First-principles data

## AlSb in F-43m, silicon on the aluminum sublattice at the Sb-core 30° Shockley partial dislocation, Burgers vector 1/6⟨112⟩, line along ⟨110⟩, glide plane (111), core structure: glide set, with its core atoms paired along the line, one defect per 17.5 Å of line
dielectric-dependent r²SCAN hybrid on r²SCAN geometries results
remark: the same calculation in r2SCAN missed its lab check in Si; the core shifts or is rebuilt, so it depends on the defects' spacing; includes the potential of a charged line, which depends on the cell
defect–dislocation binding energy at midgap EF, q = -1 at the core and q = +1 in the bulk, positive for attraction: 0.46 eV

## SiC in P63mc, Mg on Si's site at the C core of the Frank partial of vacancy type, 4H polytype, Burgers vector 1/4[0001], line along ⟨11-20⟩, fault plane (0001), lowest core structure found, one defect per 12.3 Å of line
HSE06 on r²SCAN geometries results
remark: the same calculation in r2SCAN missed its lab check in Si; the clean core has a lower form, which was corrected for; the core shifts or is rebuilt, so it depends on the defects' spacing
defect–dislocation binding energy at midgap EF, q = -1 at the core and q = -2 in the bulk, positive for attraction: 2.47 eV
Eb to the dislocation (q = +1, Eb > 0 attractive): 4.74 eV
Eb to the dislocation (q = 0, Eb > 0 attractive): 3.77 eV
Eb to the dislocation (q = -1, Eb > 0 attractive): 2.89 eV
Eb to the dislocation (q = -2, Eb > 0 attractive): 1.90 eV